## zinc germanate (Zn₂GeO₄) (space group Pnma)
r2SCAN+rVV10 results
calculated band gap: 2.65 eV
experiment: Zn2GeO4 (willemite, R-3): band gap 4.6 eV